First-principles data

formula; system; method; remark; logarithmic forward prefactor log10(νf/s⁻¹) at 250 °C; log10 k_fwd (k_fwd in s⁻¹) at 250 °C
clean TiN (100) facet; "reaction 2 CH3SO3* → C2H6SO3* + SO3* at a full inhibitor layer of methanesulfonic acid (bound by MeSO3H → CH3SO3* + ½ H2; 5.6 per nm²), slab cell with a surface area of 1.78 nm²"; transition-state theory on r²SCAN+rVV10; "this method missed its lab check on layers' densities and losses; with estimated vibrations"; 13.8; -14.7